First-principles data

## MgCu2ZnO4 (No. 47)
PBEsol results
remark: doubtful: it includes the strain energy of another functional's geometry
formation energy from the elements: -1.24 eV atom⁻¹

## Cu2O (Pn-3m)
LDA results
shear modulus (VRH average): 4.58 GPa
E_Hill: 13.60 GPa
elastic stiffness coefficient c44: 3.29 GPa
experiment: shear modulus = 10.35 GPa (Cu2O type, Hill average from single-crystal elastic constants, ultrasonic pulse), Young's modulus = 30.12 GPa (cuprite), C44 = 13.6 GPa (cuprite, 293 K)

## rock-salt CsH (Fm-3m)
r2SCAN results
directionally averaged hole effective mass (harmonic mean): 0.756 m_0

## Ca3SSe2 (P3m1)
PBE results
average volume per atom: 25.7 Å³ per atom

## BaCaTi2O6 (No. 38), -1.5% biaxial strain parallel to (001)
r2SCAN results
first-shell Ba bond distance (max.): 2.901 Å
(001) out-of-plane strain: 0.994 %

## SrMnSbF (No. 129), +1.5% biaxial strain parallel to (001)
PBE results
net magnetic moment μ: 0.00 μB per atom

## rock-salt hafnium(III) nitride (No. 225), +1.2% biaxial strain parallel to (111)
PBEsol results
remark: doubtful
total energy per atom referenced to zero strain: 4.209 meV/atom

## Ru3Ir (No. 164), -1% biaxial strain parallel to (11-20)
SCAN results
average DOS within approximately ±0.2 eV of the Fermi level: 0.742 states/eV per atom

## Ta2Nb2AsBi3 (No. 5)
PBE results
calculated band-gap energy: 0.00 eV

## WGe (No. 187)
PBEsol results
θ_D^el: 374.2 K

## tin ditelluride (SnTe2) (No. 186)
PBEsol+D3(BJ) results
remark: doubtful
average DOS within approximately ±0.2 eV of the Fermi level: 0.513 states/eV per atom

## BaPbZr2O6 (Pmm2), +1.5% biaxial strain in the (100) plane
r2SCAN results
calculated band-gap energy: 3.95 eV

## W4SeS7 (No. 8), -2.4% biaxial strain parallel to (100)
PBE+D3(BJ) results
remark: doubtful
electron effective mass: 0.43 m_0

## WMoO6 (No. 35), -3% axial strain in the [001] direction
PBE results
total energy per atom referenced to zero strain: 2.779 meV/atom
uniaxial stress (+ tensile, − compressive): -1.710 GPa

## Ta2ZrC3 (No. 139)
PBEsol results
density ρ: 11.79 g/cc
mean nearest-neighbour (NN) spacing: 2.226 Å
cell parameter a: 3.193 Å
cell parameter along the c axis: 13.51 Å
mean distance between the tantalum site and the 6 closest atoms: 2.249 Å

## CuInSn (No. 107)
rev-vdW-DF2 results
average volume per atom: 21.0 Å³ per atom